Compound  Space group  Case  Functional  Calculated E_gap [eV]
In2Bi2Sb2Te9  #8  atomically thin sheet, 2 ML  r²SCAN  0.33